{"formula": "Sn4S3SeTe4", "sg": "Cm", "case": "neutral missing selenium atom (v(Se)), vs. pure elements, 48 atoms/cell", "xc": "r2SCAN+SOC", "remark": "doubtful: it includes the strain energy of another functional's geometry", "ΔEf [eV]": 1.0}